PBEsol gives a (0001) film of Cu3Si (about 8 Å thick) (remark: doubtful: the k-mesh, or the interpolation on it, may be too coarse) an E_vac − E_F of 4.86 eV.

r2SCAN predicts that the (110) face of W-Cr compound WCr (Pm-3m, cubic) (6.4 Å thin film) has a surface energy per unit area of 3.61 J m-2.

HSE06 gives Li_Pd in Pd-Au-Al compound Pd2AuAl (P4/mmm, tetragonal) (1 of 16 replaced) (remark: doubtful: it includes the strain energy of another functional's geometry) a ΔE_sub of 0.51 eV.

HSE12 predicts that Ba2IrCuO6 (barium iridium copper oxide) (I4/m, tetragonal) (remark: not the ground state) has a largest local magnetic moment (spin contribution) of 1.461 μ_B.

r2SCAN predicts that the (001) surface of Ta3Mo (P4/nmm) (13.0 Å film) has a surface energy per unit area of 2.87 J m-2.

PBEsol predicts that ScNiCu (I4mm) has a density of states within about 0.4 eV of the Fermi energy of 0.702 states/eV per atom.

PBEsol predicts that Va_As[0] (site 4 of 5) in As5Ga6InP2 (Cm, monoclinic) (42-atom supercell, elemental reference states) (remark: doubtful) has an E_f of 3.19 eV.

HSE06 predicts that F18Li6SiSn2 (P3, trigonal) has a calculated band gap of 8.21 eV.